First-principles data

rhombohedral Hf$_2$RuNiSi$_2$ (space group R$\bar{3}$m, no. 166), at p = 6 GPa by PBE => DOS within ~0.2 eV of E$_F$ 0.270 states/eV per atom